| Compound | Space group | System | Functional | Remark | Result |
|---|---|---|---|---|---|
| orthorhombic Ba4P2O | Cmce, no. 64 | p-type carriers | r2SCAN + spin-orbit coupling | The undoped crystal's own electrons and holes change the coefficient by 10 μV/K or more up to 10¹⁸ per cm³ at 900 K, and the second set's often at heavier doping and lower temperature too. Those values hang on the gap, and on giving electrons and holes the same relaxation time. r2SCAN usually makes a gap too narrow. HSE06 gives these bands a gap of 1.58 eV | Seebeck coefficient (1e+18 cm⁻³ doping, 300 K) 610 μV/K; Seebeck coefficient (1e+19 cm⁻³ doping, 300 K) 412 μV/K; Seebeck coefficient (1e+20 cm⁻³ doping, 300 K) 224 μV/K; Seebeck coefficient (1e+21 cm⁻³ doping, 300 K) 71 μV/K |
| cubic LuRh3C | Pm-3m, no. 221 | p-type carriers | r2SCAN + spin-orbit coupling | The undoped crystal's own electrons and holes change the coefficient by 10 μV/K or more up to 10²⁰ per cm³ at 300 K, up to 10²¹ at 600 K and up to 10²¹ at 900 K, and the second set's often at heavier doping and lower temperature too. Those values, of which some even have their sign reversed, hang on the overlap, and on giving electrons and holes the same relaxation time. r2SCAN can close a real gap. HSE06 gives these bands no gap | Seebeck coefficient (1e+18 cm⁻³ doping, 300 K) -11 μV/K; Seebeck coefficient (1e+19 cm⁻³ doping, 300 K) -10 μV/K; Seebeck coefficient (1e+20 cm⁻³ doping, 300 K) -7 μV/K; Seebeck coefficient (1e+21 cm⁻³ doping, 300 K) 54 μV/K |
| tetragonal Sr3In2O6 | I4/mmm, no. 139 | conduction electrons | r2SCAN + spin-orbit coupling | - | Seebeck coefficient (1e+18 cm⁻³ doping, 300 K) -364 μV/K; Seebeck coefficient (1e+19 cm⁻³ doping, 300 K) -179 μV/K; Seebeck coefficient (1e+20 cm⁻³ doping, 300 K) -57 μV/K |
| trigonal CaZn2F6 | P-31m, no. 162 | conduction electrons | r2SCAN + spin-orbit coupling | - | Seebeck coefficient (1e+18 cm⁻³ doping, 300 K) -416 μV/K; Seebeck coefficient (1e+19 cm⁻³ doping, 300 K) -224 μV/K; Seebeck coefficient (1e+20 cm⁻³ doping, 300 K) -74 μV/K |
| orthorhombic CaRh2O4 | Pnma, no. 62 | conduction electrons | r2SCAN + spin-orbit coupling | The undoped crystal's own electrons and holes change the coefficient by 10 μV/K or more up to 10¹⁸ per cm³ at 900 K, and the second set's often at heavier doping and lower temperature too. Those values hang on the gap, and on giving electrons and holes the same relaxation time. r2SCAN usually makes a gap too narrow. HSE06 gives these bands a gap of 2.76 eV | Seebeck coefficient (1e+18 cm⁻³ doping, 300 K) -497 μV/K; Seebeck coefficient (1e+19 cm⁻³ doping, 300 K) -301 μV/K; Seebeck coefficient (1e+20 cm⁻³ doping, 300 K) -132 μV/K; Seebeck coefficient (1e+21 cm⁻³ doping, 300 K) -85 μV/K |
| orthorhombic NaLiSe | Pnma, no. 62 | conduction electrons | HSE06 + spin-orbit coupling | - | Seebeck coefficient (1e+18 cm⁻³ doping, 300 K) -314 μV/K; Seebeck coefficient (1e+19 cm⁻³ doping, 300 K) -136 μV/K; Seebeck coefficient (1e+20 cm⁻³ doping, 300 K) -36 μV/K |
| monoclinic Sn3S4 | C2/m, no. 12 | p-type carriers | HSE06 + spin-orbit coupling | - | Seebeck coefficient (1e+18 cm⁻³ doping, 300 K) 406 μV/K; Seebeck coefficient (1e+19 cm⁻³ doping, 300 K) 218 μV/K; Seebeck coefficient (1e+20 cm⁻³ doping, 300 K) 86 μV/K; Seebeck coefficient (1e+21 cm⁻³ doping, 300 K) 49 μV/K |
| orthorhombic Ba3SrO4 | Cmmm, no. 65 | conduction electrons | HSE06 + spin-orbit coupling | - | Seebeck coefficient (1e+18 cm⁻³ doping, 300 K) -471 μV/K; Seebeck coefficient (1e+19 cm⁻³ doping, 300 K) -282 μV/K; Seebeck coefficient (1e+20 cm⁻³ doping, 300 K) -131 μV/K; Seebeck coefficient (1e+21 cm⁻³ doping, 300 K) -37 μV/K |
| Sn4TeS3 | Pm | holes | r2SCAN + spin-orbit coupling | The undoped crystal's own electrons and holes change the coefficient by 10 μV/K or more up to 10¹⁸ per cm³ at 600 K and up to 10¹⁹ at 900 K, and the second set's often at heavier doping and lower temperature too. Those values hang on the gap, and on giving electrons and holes the same relaxation time. r2SCAN usually makes a gap too narrow. HSE06 gives these bands a gap of 0.67 eV | Seebeck coefficient (1e+18 cm⁻³ doping, 300 K) 480 μV/K; Seebeck coefficient (1e+19 cm⁻³ doping, 300 K) 280 μV/K; Seebeck coefficient (1e+20 cm⁻³ doping, 300 K) 85 μV/K |
| InAl4Sb5 | Imm2 | holes | r2SCAN + spin-orbit coupling | - | Seebeck coefficient (1e+18 cm⁻³ doping, 300 K) 394 μV/K; Seebeck coefficient (1e+19 cm⁻³ doping, 300 K) 218 μV/K; Seebeck coefficient (1e+20 cm⁻³ doping, 300 K) 93 μV/K; Seebeck coefficient (1e+21 cm⁻³ doping, 300 K) 23 μV/K |
| anticotunnite magnesium silicide | - | p-type carriers | r2SCAN + spin-orbit coupling | The undoped crystal's own electrons and holes change the coefficient by 10 μV/K or more up to 10²¹ per cm³ at 300 K, up to 10²¹ at 600 K and up to 10²¹ at 900 K, and the second set's often at heavier doping and lower temperature too. Those values hang on the overlap, and on giving electrons and holes the same relaxation time. r2SCAN can close a real gap | Seebeck coefficient (1e+18 cm⁻³ doping, 300 K) 7 μV/K; Seebeck coefficient (1e+19 cm⁻³ doping, 300 K) 7 μV/K; Seebeck coefficient (1e+20 cm⁻³ doping, 300 K) 9 μV/K; Seebeck coefficient (1e+21 cm⁻³ doping, 300 K) 15 μV/K |
| monoclinic TlBSe3 | Cc, no. 9 | conduction electrons | HSE06 + spin-orbit coupling | - | Seebeck coefficient (1e+18 cm⁻³ doping, 300 K) -420 μV/K; Seebeck coefficient (1e+19 cm⁻³ doping, 300 K) -232 μV/K; Seebeck coefficient (1e+20 cm⁻³ doping, 300 K) -88 μV/K; Seebeck coefficient (1e+21 cm⁻³ doping, 300 K) -34 μV/K |
| Ag2As3 | C2/m | holes | HSE06 + spin-orbit coupling | - | Seebeck coefficient (1e+18 cm⁻³ doping, 300 K) 587 μV/K; Seebeck coefficient (1e+19 cm⁻³ doping, 300 K) 390 μV/K; Seebeck coefficient (1e+20 cm⁻³ doping, 300 K) 197 μV/K; Seebeck coefficient (1e+21 cm⁻³ doping, 300 K) 53 μV/K |
| monoclinic Ag3SnP7 | P21/m, no. 11 | p-type carriers | r2SCAN + spin-orbit coupling | The undoped crystal's own electrons and holes change the coefficient by 10 μV/K or more up to 10¹⁸ per cm³ at 600 K and up to 10¹⁹ at 900 K, and the second set's often at heavier doping and lower temperature too. Those values hang on the gap, and on giving electrons and holes the same relaxation time. r2SCAN usually makes a gap too narrow. HSE06 gives these bands a gap of 1.09 eV | Seebeck coefficient (1e+18 cm⁻³ doping, 300 K) 516 μV/K; Seebeck coefficient (1e+19 cm⁻³ doping, 300 K) 320 μV/K; Seebeck coefficient (1e+20 cm⁻³ doping, 300 K) 146 μV/K; Seebeck coefficient (1e+21 cm⁻³ doping, 300 K) 46 μV/K |
| Sr3Ga2N4 | Pnna | electrons | HSE06 + spin-orbit coupling | - | Seebeck coefficient (1e+18 cm⁻³ doping, 300 K) -327 μV/K; Seebeck coefficient (1e+19 cm⁻³ doping, 300 K) -147 μV/K; Seebeck coefficient (1e+20 cm⁻³ doping, 300 K) -40 μV/K |
| orthorhombic NbSbO4 | Pna21, no. 33 | conduction electrons | r2SCAN + spin-orbit coupling | - | Seebeck coefficient (1e+18 cm⁻³ doping, 300 K) -732 μV/K; Seebeck coefficient (1e+19 cm⁻³ doping, 300 K) -534 μV/K; Seebeck coefficient (1e+20 cm⁻³ doping, 300 K) -338 μV/K; Seebeck coefficient (1e+21 cm⁻³ doping, 300 K) -151 μV/K |